Computed values

formula	theory	remark	dissociation energy at 0 K [eV]
fragmentation of gaseous WF3Cl3⁺ to WF2Cl3⁺ and a neutral F atom	ωB97M-V//ωB97X-D3(BJ)	not checked against measurements	1.96